Simulation summary

At the HSE06 level, ZrPtCoAl (space group F4̄3m) (remark: not the ground state) shows a c44 of 100.1 GPa, a highest spin moment of any atom of 1.901 μB, a ν (Hill average) of 0.305, a polycrystalline longitudinal sound velocity of 5.240 km s⁻¹, a shear sound speed (polycrystalline) of 2.777 km s⁻¹ and an elastic Debye temperature θ_D of 369.0 K.

At the SevenNet-l3i5 (machine-learned potential) level, CaPbF6 (space group Fm-3m) (at 6 GPa) shows an atomic volume of 18.8 Å³/atom.